We ran rev-vdW-DF2 on the band of the Si-H stretch of SiH bonded to three Si (3 modes per cell) at the reacting site after the step SiH2Cl2(g) → SiHCl2* + H* (at two neighbouring top atoms (bare Si and bare Si)) on otherwise hydrogen-covered silicon (111) face (1.2 nm² cell) (remark: not checked against measurements; the product may have lower forms) and found that its IR intensity per cell with the field normal to the surface is 22 km/mol.

When the band of the O-H stretch of weakly hydrogen-bonded OH bonded to Si (one mode per cell) at the reacting site after the step O-H* + Hf(OMe)4 → O-Hf(OMe)3* + MeOH on OH-terminated α-cristobalite SiO2(101) with 4.9 single Si-OH groups per nm² (1.6 nm² cell) is calculated with DFT-PBEsol (remark: not checked against measurements; the product may have lower forms; rough, from few k-points), the IR band intensity per simulation cell (sum over both field directions parallel to the surface) is 380 km/mol.